rev-vdW-DF2 predicts that the bond-breaking step that turns adsorbed CH3C(CH2)CH2 into adsorbed CH3C(CH)CH2 plus hydrogen adatom on Al/Ni-terminated NiAl(110) (remark: not checked against measurements) has a reaction energy (each species adsorbed separately) of 0.09 eV. ωB97M-V//r²SCAN+rVV10 predicts that MoF6 adsorbed on bare monoclinic WO3(001) (coverage 0.92 per nm², intact) (remark: not checked against measurements) has an adsorption energy (negative if bound) of -0.65 eV. r²SCAN+rVV10 predicts that the reaction N-H* + WCl5 → N-WCl4* + HCl (first ligand exchange) on (0001) surface of β-Si3N4 covered by 6.0 NH2 and 6.0 NH per nm² (in-plane supercell area 1.50 nm²) (remark: this method missed its lab check on barriers; a lower path may exist; includes a rearrangement after desorption) has an overall barrier (largest rise from any state to a later one, desorption included) of 0.53 eV. LAK on r²SCAN geometries gives Hf-doped ZnO (P63mc, 6.25% of Zn sites substituted, 2.6×10²¹ cm⁻³) (without spin-orbit coupling, periodic arrangement of neutral dopant atoms, undoped bulk r2SCAN cell dimensions) (remark: not checked against measurements) a calculated band gap of the undoped host of 1.464 eV. a collision-limit estimate on r²SCAN-D4//PBE0-D3(BJ) with Lindemann falloff predicts that the gas-phase reaction WH2Cp2 → WHCp2 + H (remark: not checked against measurements) has a log10 of an upper bound on the rate constant in s⁻¹ (300 °C, in 100 Pa of N2) of -10.6. r²SCAN+rVV10 predicts that HfCl4 adsorbed on amorphous MoO3 with 4.1 OH per nm² (a model of molybdenum's native oxide) (1.46 nm² cell) (remark: one patch of a glass that a learned potential made) has a change in the cell's dipole moment on adsorption (positive if its positive end points outward) of -0.23 e Å, a zero-point correction to the adsorption energy of 0.04 eV and a harmonic entropy of adsorption (250 °C, 1 bar) of -179 J/(mol K). scalar-relativistic r²SCAN gives an isolated neutral Cu–As atom pair (lowest state found, φ defined by V(r) = (Z_1Z_2e²/4πε_0r)φ(r)) (remark: not checked against measurements) a screening function (0.6 Å apart) of 0.0363, a screening function (0.7 Å apart) of 0.0245, a screening function (0.8 Å apart) of 0.0166, a screening function (0.9 Å apart) of 0.0109, a screening function (1 Å apart) of 0.00710 and a screening function (1.1 Å apart) of 0.00470. rev-vdW-DF2//r²SCAN+rVV10 gives the etch step *TaO + *Cl → TaOCl(g) (the Ta is an adatom, and takes Cl from the terrace) on Ta(110) with 3.3 Cl per nm² on its terrace (1.23 nm² cell) (remark: not checked against measurements; a higher saddle may lie on the way; its electronic state is in doubt; the open-shell product is less sure) an overall barrier (largest rise from any state to a later one, desorption included) of 5.63 eV. r²SCAN with HSE06 band edges gives Zr on Ga's site in zinc-blende GaP (F-43m) (in the growth that favours it most, with chemical potentials relative to the elements of -2.99 eV for Zr and -0.91 eV for Ga) (remark: not checked against measurements) a formation energy with Fermi level at valence band top (charge +1) of 1.58 eV, a formation energy with Fermi level at valence band top (charge 0) of 2.91 eV, a formation energy with Fermi level at valence band top (charge -1) of 4.83 eV and a formation energy with Fermi level in mid gap of 2.71 eV. LAK on r²SCAN geometries predicts that a Ga atom (bonded to 4 O at 1.84 to 1.87 Å) in Ga-Zn-O in the amorphous phase (Ga:Zn at. ratio 1:2) (quenched, defect-free, sample ID 1) (remark: such values missed their lab check; a learned potential made the glass) has a quadrupole coupling C_Q of ⁷¹Ga of 8.7 MHz. r²SCAN ΔSCF predicts that a Ga atom (neighbours O at 1.84, 1.87 and 1.92 Å; H at 1.60 Å; nearest metal Ga at 3.07 Å; 1.6 Å from the defect) at interstitial H (charge -1; as H on metal; nearest metals Ga at 1.6 Å, Zn at 2.1 Å, Ga at 3.2 Å, Zn at 3.4 Å and In at 3.7 Å) in low-density non-crystalline InGaZnO4 (mass density 4.75 g/cm³) (remark: not checked against measurements; a learned potential made the glass; usually not the lowest form at this charge; without the cell's charged background, about 0.2 eV higher per unit of positive charge) has a core-level Ga 2p binding-energy shift (relative to its element's mean in the defect-free film) of -0.25 eV. HISS predicts that H interstitial near the interfaces of Hf0.5Zr0.5O2 on SiO2 on Si(001) (6.5 Å from interface 1 into the Si, upper Si(001)–SiO2 interface, q = +1: bonded to 2 Si, q = -1: bonded to 1 Si) (remark: one site in one model; a metastable level in HSE06; the same calculation in HSE06 missed its lab check) has a transition level above valence band of Si (0/-1) of 0.97 eV. HSE06 on r²SCAN geometries gives an O atom (bonded to 1 Ga and 3 Zn at 1.88 to 2.10 Å) in amorphous In-Ga-Zn oxide (In:Ga:Zn = 1:3:2) (defect-free, quenched sample 5) (remark: such values missed their lab check; a learned potential made the glass) a quadrupole coupling C_Q of ¹⁷O of 2.86 MHz. rev-vdW-DF2 predicts that RhO(CH2CHCH2) adsorbed on Rh(111) has a shortest bond from adsorbate Rh to surface Rh of 2.51 Å, a shortest bond from adsorbate O to surface Rh of 2.01 Å, a longest Rh-C bond length within the adsorbate of 2.17 Å, a longest C-C bond length within the adsorbate of 1.42 Å and a Rh-O bond length within the adsorbate of 2.01 Å. RPBE//rev-vdW-DF2 gives the elementary step SiH2I2* → SiH2I* + I* over the silicon-terminated (021) facet of C49-phase TiSi2 (axis convention a < c < b) (remark: not checked against measurements) a reaction energy (each species adsorbed separately) of -1.18 eV. DD-r²SCAN gives Fe on Hf's site in monoclinic HfO2 (P21/c) (net spin 6 μB at charge +2 and 5 μB at charge +1) (remark: the same atoms are lower as another defect; the spin is unsure; such values missed their lab check) a vertical emission energy if radiative (electron capture at charge +2) of 4.52 eV.